Computed values

When TiTaMoRh (F-43m) is calculated with MGGAC, the electronic DOS in a window of about ±0.2 eV centered on the Fermi energy is 0.432 states/eV per atom and the average Fermi velocity is 3.648 10⁵ m/s.
When a (110)-oriented surface of La2H5 (I41/amd) (film 5.8 angstroms in thickness) is calculated with HISS, the electronic DOS in a window of about ±0.2 eV centered on the Fermi energy is 0.261 states/eV per atom.
When TiV2Mn (Immm) is calculated with DFT (LDA), the electronic DOS in a window of about ±0.2 eV centered on the Fermi energy is 1.029 states/eV per atom and the average Fermi velocity is 3.090 10⁵ m/s.
When a (100)-oriented surface of Ti3Se (I-4) (film 10.1 angstroms in thickness) is calculated with DFT-HSE06, the electronic DOS in a window of about ±0.2 eV centered on the Fermi energy is 0.615 states/eV per atom.
When a (10-10)-oriented film of Hf3RhCo2Al3 (thickness: approx. 12 Å, indexing: ordered cell, substitution: Zr for outermost Hf) is calculated with DFT-HSE06, the electronic DOS in a window of about ±0.2 eV centered on the Fermi energy is 0.592 states/eV per atom.
We ran DFT-HSE06 on a (110)-oriented surface of rock-salt RuH (film 11.2 angstroms in thickness) and found that its electronic DOS in a window of about ±0.2 eV centered on the Fermi energy is 0.495 states/eV per atom.
We ran DFT-r2SCAN on a (001)-oriented surface of PtSbAs (P21/c) (film 12.5 angstroms in thickness) and found that its electronic DOS in a window of about ±0.2 eV centered on the Fermi energy is 0.230 states/eV per atom.
We ran DFT-HSE06 on a (0001)-oriented surface of MnFe4 (R-3m) (film 8.0 angstroms in thickness) and found that its electronic DOS in a window of about ±0.2 eV centered on the Fermi energy is 0.414 states/eV per atom, its electron spin polarization in an energy window around EF is -34.46 % and its largest local magnetic moment (spin contribution) is 3.610 μ_B.